| crystal | case | theory | remark | mean cation Bader charge in cation plane 13 [e] | mean cation Bader charge in cation plane 14 [e] | mean cation Bader charge in cation plane 15 [e] | mean cation Bader charge in cation plane 16 [e] | mean cation Bader charge in cation plane 17 [e] |
|---|---|---|---|---|---|---|---|---|
| a shorted capacitor of tetragonal (P4mm) PbZr0.5Ti0.5O3 (001) between Cr(001) electrodes | 17 cation planes thick, ending in (Zr,Ti)O2, ordered alloy, bcc Cr strained to fit the film, abrupt single-domain model, planes counted from the interface that the polarization points away from | r²SCAN+rVV10 | not checked against measurements | 2.46 | 1.40 | 2.46 | 1.38 | 1.92 |